First-principles data

We ran r2SCAN meta-GGA on a (100) film of Au3Lu (about 7 Å thick) (remark: doubtful) and found that its density of states N(E) averaged over approximately E_F ± 0.2 eV is 0.350 states/eV per atom.
We ran DFT (PBEsol) on O_P (next to 4 In) in Ga5In2P3Sb4 (space group Cm, no. 8) (1 in 9) (remark: doubtful: it includes the strain energy of another functional's geometry) and found that its energy of substitution is -0.89 eV.
When magnesium iodide (space group P3m1, no. 156) is calculated with rVV10, the hole conductivity effective mass (directional harmonic mean) is 0.599 m₀.
We ran HSE06 hybrid DFT on RhRu5 (space group C2/m, no. 12) and found that its calculated energy band gap is 0.00 eV.
When a CaSr2BN3(110) slab (space group P4/mmm, no. 123) (5.2 Å film) is calculated with rev-vdW-DF2, the calculated energy band gap is 1.06 eV.
When an InRh4Mg5(110) slab (space group P4/mmm, no. 123) (4.4 Å film) is calculated with r2SCAN meta-GGA, the workfunction is 3.93 eV.
When a neutral W-on-Mo antisite in Zr2WMo3 (space group R-3m) (24-atom cell) is calculated with vdW-DF3-opt1, the density of states N(E) averaged over approximately E_F ± 0.4 eV is 0.608 states/eV per atom.
When Ga4NiCoBa2 (space group P-1, no. 2) is calculated with DFT-LDA, the density of states N(E) averaged over approximately E_F ± 0.4 eV is 0.691 states/eV per atom.
We ran DFT-LDA on Ni (space group Fm-3m) and found that its net magnetization is 0.59 μB/atom. When Ni (Fm-3m) is measured, the saturation moment per atom is 0.61 μB (fcc).
We ran r2SCAN meta-GGA on Sn3Au8Ca3 (space group P-1, no. 2) and found that its density of states N(E) averaged over approximately E_F ± 0.4 eV is 0.362 states/eV per atom.
When a neutral Mo-on-Ti antisite (site 2 of 2) in Ti2MoAl5 (space group P4/mmm) (32-atom cell) is calculated with TM, the density of states N(E) averaged over approximately E_F ± 0.4 eV is 0.650 states/eV per atom.
When Ga3Fe8Cr (space group P1, no. 1) (far pair) is calculated with HISS, the density of states N(E) averaged over approximately E_F ± 0.4 eV is 0.277 states/eV per atom, the degree of spin polarisation around E_F is -17.68 %, the total spin magnetic moment of the cell is 44.71 μB and the largest atomic spin magnetic moment is 2.995 μB.